DFT results

According to DFT-LDA, MnAg8 (I4/mmm, no. 139) (remark: not the ground state) has a DOS within ~0.2 eV of EF of 0.398 states/eV per atom, a spin polarization ratio near the Fermi energy of -32.17 % and a largest atomic spin magnetic moment of 4.191 Bohr magnetons.

According to PET-OMAD-S (machine-learned potential), ScInN2 (Amm2) has a lowest zone-center optical phonon frequency (negative if imaginary) of 120.8 cm^-1.

At the DFT (r2SCAN) level, RbCdSbBr3Cl3 (P1, no. 1) (-0.8% uniaxial strain along [100]) shows a static dielectric constant of 12.

According to DFT (r2SCAN), LaScNi2Sn2 (P-3m1, no. 164) (+1.5% shear strain between [11-20] and [0001]) has an average distance from each atom to its closest neighbor of 2.746 angstrom, a minimum first-shell distance around Sn of 2.584 angstrom and a longest Sn–neighbour distance in the first coordination sphere of 3.359 angstrom.

At the TASK level, HfRuTe (F-43m, no. 216) shows a computed minimum direct energy gap of 0.863 eV.

According to SevenNet-l3i5 (machine-learned potential), CeZrPd2Sb2 (C2/m, no. 12) (+1.5% uniaxial strain along [11-20]) has a V/N of 22 Å³ per atom.

At the optB88-vdW level, CdTl4Sb4Se (R3m, no. 160) (remark: doubtful: it includes the strain energy of another functional's geometry) shows an E_f of 0.1 eV/atom.

At the DFT (PBEsol) level, SnSi4 (C2/m, no. 12) shows an E_f of 0.1 eV/atom.

According to DFT (r2SCAN), LiCrBr4 (I-4, no. 82) has a V/N of 31 Å³ per atom.

At the DFT-LDA level, TaIr5 (Cmmm, no. 65) (remark: doubtful: it includes the strain energy of another functional's geometry) shows an E_f of -0.4 eV/atom.

According to hybrid DFT (HSE06), Y8Si5C (I-4, no. 82) has a V/N of 23 Å³ per atom.

According to vdW-DF2, LaAg4In2 (I4/mmm, no. 139) has an E_f of -0.2 eV/atom.

According to PET-MAD-S 1.6+D3(BJ) (machine-learned potential), LuHTeSe (Pm, no. 6) (on the lattice of YHTeSe) (remark: without LO-TO splitting) has a maximum zone-center phonon frequency (no LO-TO splitting) of 2380 cm^-1.

According to OFR2, SrCaSi (F-43m) has a harmonic average of the effective mass of holes over crystal directions of 0.598 m_e.

According to r²SCAN+rVV10, CsKBr2 (R-3m, no. 166) has a V/N of 41 Å³ per atom.

At the evGW0@r²SCAN level, Ga2AlP2Bi (I-4m2, no. 119) shows a computed minimum direct energy gap of 0.740 eV.

At the hybrid DFT (HSE06) level, Al3W2V (P4/mmm, no. 123) (on the lattice of Ta3W2V) shows a lowest zone-center optical phonon frequency (negative if imaginary) of 105.6 cm^-1.

At the rMS-RPBEl level, Ta2NbRu (Fm-3m, no. 225) shows a V/N of 16 Å³ per atom.

At the DFT (PBEsol) level, AgBSe2 (Cc) (at 4 GPa) (remark: without LO-TO splitting) shows a maximum zone-center phonon frequency (no LO-TO splitting) of 808 cm^-1.

At the hybrid DFT (HSE06) level, TaMo4VC3 (P3m1, no. 156) shows a DOS within ~0.2 eV of EF of 0.296 states/eV per atom.

According to PET-MAD-S 1.6 (machine-learned potential), Ga4P2AsSb (Pmm2, no. 25) has an elastic-constant Debye temperature TD of 337.7 K.

At the hybrid DFT (HSE06) level, Ag3NbS2TeSe (Cm, no. 8) (+1% biaxial strain in the (001) plane) shows a computed minimum direct energy gap of 2.542 eV.

According to hybrid DFT (HSE06), Pb2LaTaO6 (R-3, no. 148) has an E_f of -2.3 eV/atom.

According to r²SCAN+D3(BJ)-ATM, K3Ca2F7 (I4/mmm, no. 139) has a V/N of 18 Å³ per atom.